baddeleyite-type hafnium oxide, complex of a C substitutional on O and a La substitutional on Hf, charge -2, spin 1/2, on the O site with 4 Hf at a mean 2.20 Å, about C1 symmetry, nucleus: O with 3 Hf at 2.04 to 2.17 Å, 2.85 Å from the atom with the most spin / r²SCAN on HSE06 geometries (remark: in a test radical the isotropic part was over 25% off the all-electron value) / isotropic ¹⁷O hyperfine coupling a -13.6 MHz / axial ¹⁷O hyperfine coupling b (A∥ = a + 2b) -4.96 MHz
α-alumina, complex of a Zr substitutional on Al and the H interstitial, charge -1, spin 1/2, about C1 symmetry, nucleus: O with 3 Al at 1.81 to 1.90 Å and 1 Zr at 2.11 Å, 2.11 Å from the atom with the most spin / HSE / isotropic ¹⁷O hyperfine coupling a 2.27 MHz / axial ¹⁷O hyperfine coupling b (A∥ = a + 2b) -5.31 MHz / quadrupole coupling eQVzz/h of ¹⁷O 2.53 MHz / field-gradient asymmetry η 0.75 / net spin on the atom (in its Voronoi cell) 0.058 electrons / net p spin on the atom (in its PAW sphere) 0.013 electrons
monoclinic zirconia (#14), complex of a Ge substitutional on Zr and an O monovacancy, charge -1, spin 1/2, on the O site with 3 Zr at a mean 2.09 Å, about C1 symmetry, nucleus: O with 3 Zr at 2.07 to 2.16 Å, 2.93 Å from the atom with the most spin / PBEsol on HSE06 geometries / isotropic ¹⁷O hyperfine coupling a -12.8 MHz / axial ¹⁷O hyperfine coupling b (A∥ = a + 2b) -1.94 MHz / quadrupole coupling eQVzz/h of ¹⁷O 0.68 MHz / net spin on the atom (in its Voronoi cell) 0.024 electrons